Calculated properties

Crystal	Space group	System	Functional	Remark	Result
ScGaAlN3	P3m1	+5.4% shear strain between [1-100] and [11-20]	DFT (LDA)	-	mean electron mass 0.44 m_e
2H-silicon carbide	P6_3mc	biaxially strained by +1.5% in the (0001) plane, cell otherwise fixed	DFT (PBE)	-	mean distance to the nearest neighbour 1.913 Å; shortest distance from C to its first shell of neighbours 1.913 Å; longest distance from C to its first shell of neighbours 1.915 Å
NbNaN2	R-3m	-	DFT (PBEsol)	without LO-TO splitting	top optical phonon 649 cm-1
Ga2CdPdBa	P4/nmm	-	DFT (PBEsol)	-	density of states within about 0.2 eV of the Fermi level 0.654 states/eV per atom